[DFT (r2SCAN)] Al (aluminum) [Fm3̄m, #225], Mo_Al defect: magnetic moment of Mo = 0 μB, relaxation volume = -3.2 Å³, shortest Mo-Al distance = 2.78 Å